Calculated properties

LDA (VWN) predicts that Ti7Te (space group Fm-3m) (at 12 GPa) has a density of states within about 0.2 eV of the Fermi level of 1.272 states/eV per atom.
DFT-LDA gives BiSnCaBaO6 (space group F-43m) (constrained to the BaSrSnBiO6 lattice) a density of states within about 0.2 eV of the Fermi level of 0.108 states/eV per atom.
DFT-LDA predicts that Ge2RhSe2Te2 (space group C2/m) has a density of states within about 0.2 eV of the Fermi level of 0.371 states/eV per atom.
r²SCAN predicts that CoYGeSi (space group Cmcm) has a density of states within about 0.2 eV of the Fermi level of 0.436 states/eV per atom.
r²SCAN gives YHfGe (space group P4/nmm) (on the lattice of YTiGe) a density of states within about 0.2 eV of the Fermi level of 0.699 states/eV per atom, a shear modulus (Hill average) of 57.38 GPa, a Young's modulus (Hill average) of 149.3 GPa, an elastic constant C11 of 179.6 GPa, an elastic constant C12 of 110.5 GPa and an elastic constant C13 of 75.98 GPa.
HSE gives A15 RhCr3 (under biaxial strain of +1% in the (001) plane) a density of states within about 0.2 eV of the Fermi level of 0.794 states/eV per atom, an energy relative to the unstrained cell of 4.184 meV/atom and a mean in-plane stress, positive in tension of 5.770 GPa.
GGA-PBEsol gives RuZrSi (space group P-62m) (under uniaxial strain of +3% in the [11-20] direction) a density of states within about 0.2 eV of the Fermi level of 0.494 states/eV per atom, an energy relative to the unstrained cell of 11.06 meV/atom and a uniaxial stress, positive in tension of 7.520 GPa.
r2SCAN+rVV10 gives Ru2AgCu5 (space group P3m1) (remark: doubtful: the average over energy may be far from the value at the Fermi level itself, and can even change the other way) a density of states within about 0.2 eV of the Fermi level of 0.748 states/eV per atom.
WC gives MoTa (space group C2/m) a density of states within about 0.2 eV of the Fermi level of 0.624 states/eV per atom.
GGA-PBEsol gives Ag4Au3Mg2 (space group C2/m) a density of states within about 0.2 eV of the Fermi level of 0.238 states/eV per atom.
LDA (VWN) gives CdPb2H6 (space group I4/mmm) a density of states within about 0.2 eV of the Fermi level of 0.118 states/eV per atom.
WC predicts that Al2Cu4Ni (space group R-3m) (under uniaxial strain of +2.4% in the [11-20] direction) has a density of states within about 0.2 eV of the Fermi level of 0.368 states/eV per atom.
TM predicts that Ti3SSe3Te2 (space group P3m1) has a density of states within about 0.2 eV of the Fermi level of 0.371 states/eV per atom.
MS0 gives MnB4 (space group Pnnm) (under biaxial strain of +3% in the (100) plane) a density of states within about 0.2 eV of the Fermi level of 0.095 states/eV per atom, a spin polarisation near the Fermi level of -13.30 % and a largest spin moment on one atom of 0.671 μB.
r²SCAN predicts that Ta4HfC3N (space group Cm) (uniaxial ε_[100] = +1%, ε_⊥ = 0) has a density of states within about 0.2 eV of the Fermi level of 0.418 states/eV per atom, an energy relative to the unstrained cell of 1.719 meV/atom and a uniaxial stress, positive in tension of 4.511 GPa.
MS0 gives GaZnNi4N2 (space group P-6m2) a density of states within about 0.2 eV of the Fermi level of 0.595 states/eV per atom.